First-principles data

- (101̄0) Sc₂Au₃In surface (P3̄m1), 4.1 Å slab: PBEsol density of states within about 0.2 eV of the Fermi level 0.960 states/eV per atom